Calculated properties

| Formula | Symmetry | System | Method | Result |
|---|---|---|---|---|
| PdPt2As2 | R-3m | - | LDA | DOS within ~0.2 eV of EF 0.414 states/eV per atom |
| monoclinic YScC | P2/m | uniaxial strain ∥ [010]: +2.4%, transverse dimensions constant | AM05 | DOS within ~0.2 eV of EF 0.947 states/eV per atom; strain energy per atom 5.607 meV per atom; uniaxial tensile stress (negative in compression) 3.715 GPa |
| tetragonal MgLaZn2Ga | I-4m2 | - | r²SCAN | DOS within ~0.2 eV of EF 0.494 states/eV per atom; intraband plasma frequency ωp (isotropic average) 4.577 eV; ab-plane unscreened plasma frequency 4.571 eV; ħω_p,c 4.591 eV; product of resistivity and electron mean free path, averaged over directions 14.72 10⁻¹⁶ Ω m²; basal-plane ρλ 14.58 10⁻¹⁶ Ω m² |
| cubic Ti2Rh | Fd-3m | - | rSCAN | DOS within ~0.2 eV of EF 1.735 states/eV per atom |
| orthorhombic Mg3Hg2O5 | Immm | - | PBEsol | DOS within ~0.2 eV of EF 0.116 states/eV per atom |
| rhombohedral Ba2NiLi | R3m | - | TPSS | DOS within ~0.2 eV of EF 1.019 states/eV per atom; avg. Fermi velocity vF 2.498 10⁵ m/s |
| CoPdNi4 | F-43m | - | mBEEF | DOS within ~0.2 eV of EF 1.261 states/eV per atom; spin polarization P close to the Fermi level -77.87 %; max. atomic spin moment ms 2.233 μ_B |
| cubic MgAl3 | Pm-3m | - | HSE06 | DOS within ~0.2 eV of EF 0.276 states/eV per atom |